{"compound": "Al4Fe7Ga", "space_group": "P4/mmm, No. 123", "method": "r2SCAN meta-GGA", "max. atomic moment [μ_B]": 2.80, "saturation magnetization [T]": 0.56, "abs((N_↑ − N_↓)/(N_↑ + N_↓)) at EF [%]": 19, "E(lowest non-FM order) − E(FM) [meV per magnetic atom]": -12}
{"compound": "ordered Ga0.75Al0.25P", "space_group": "I-42m, No. 121", "method": "r2SCAN meta-GGA", "enthalpy of formation [eV/atom]": -0.58}
{"compound": "CaCu3Mn2Ru2O12", "space_group": "C2/m", "method": "r2SCAN meta-GGA", "enthalpy of formation [eV/atom]": -1.54}
{"compound": "ordered Mg0.75Zn0.25Te", "space_group": "Pmn21, No. 31", "method": "r2SCAN+rVV10", "enthalpy of formation [eV/atom]": -0.89}
{"compound": "wurtzite AlN", "space_group": "P63mc", "method": "r2SCAN+rVV10", "enthalpy of formation [eV/atom]": -1.69, "lab value": "formation enthalpy = -318 kJ/mol, or -1.648 eV/atom (298.15 K)"}
{"compound": "IrNiZr", "space_group": "Imma, No. 74", "method": "r2SCAN meta-GGA", "shear modulus G [GPa]": 97, "Young's modulus (Y) [GPa]": 253}
{"compound": "KPd2Se3", "space_group": "P-3m1, No. 164", "method": "HSE06 hybrid DFT", "calculated minimum vertical gap between the valence and conduction bands [eV]": 1.30, "calculated band gap including spin-orbit coupling [eV]": 1.14}
{"compound": "1T-S2Ta", "system": "(0001) slab", "method": "r2SCAN+D4", "surface formation energy [J/m^2]": 0.15}